Calculations on a neutral Sr_i center in Ag3SrSe3 (R-3) (28-atom supercell) with r2SCAN yield a largest shift of a host atom of 0.107 Å.
Calculations on AlSb (F-43m) with r²SCAN+rVV10 yield a calculated widest gap near the Fermi level of 1.439 eV and a calculated gap between filled and empty levels of 1.439 eV. In the lab, it shows a band gap of 1.6 eV (sphalerite, 298 K).